Computed values

Rh in Fm-3m, cleavage through a sheet of Zn on Rh sites in the (111) plane, 4.0 Zn per nm² or 1 per 4 primitive cells of the plane, neutral cell, cut between atomic planes 2.19 Å apart
functional: r2SCAN+rVV10 on r2SCAN geometries
remark: the same calculation in r2SCAN missed its lab check; r2SCAN probably overstates the clean faces' magnetism
change in relaxed work of separation per Zn atom (bulk-to-surface segregation energy, negative if embrittling): -0.41 eV
relative change in relaxed work of separation with respect to the pure crystal: -5.0 %